Simulation summary

We ran GGA-PBEsol on monoclinic (P21/c) ZrO2 with Ga on 6.25% of the cation sites and compensating vacancies on 1.56% of the O sites (clamped to the polar phase's (111) plane at +2% biaxial strain, in its own lowest orientation, one quasi-random Zr30Ga2O63 cell) (remark: not checked against measurements) and found that its ΔE vs. polar Pca21 film is -1.3 meV per formula unit.
We ran HSE06 on r2SCAN+rVV10 geometries on antipolar orthorhombic (Pbca) HfO2 doped with 6.25 cat.% Y, charge-compensated by oxygen vacancies on 1.56% of the O sites (coherent with the (001) plane of the polar phase at -1% biaxial strain, in its own most stable orientation, one SQS supercell (Hf30Y2O63)) (remark: not checked against measurements) and found that its ΔE vs. polar Pca21 film is -14.3 meV per formula unit.
We ran r²SCAN on polar orthorhombic (Pca21) Hf0.5Zr0.5O2 with Sc on 12.5% of the cation sites and compensating vacancies on 3.12% of the O sites (coherent with the (111) plane of the polar phase at 0% biaxial strain, in its own most stable orientation, one SQS supercell (Hf14Zr14Sc4O62)) (remark: not checked against measurements) and found that its ΔE vs. polar Pca21 film is 0.0 meV per formula unit.
When Ca-doped tetragonal (P42/nmc) HfO2 with Ca on 6.25% of cation sites and compensating vacancies on 3.12% of O sites (coherent with the (001) plane of the polar phase at 0% biaxial strain, in its own most stable orientation, one SQS supercell (Hf30Ca2O62)) is calculated with HSE06 on r2SCAN+rVV10 geometries (remark: the same calculation in r2SCAN+rVV10 missed its lab check; the tetragonal cell is distorted, and is tetragonal only on average), the ΔE vs. polar Pca21 film is -0.2 meV per formula unit.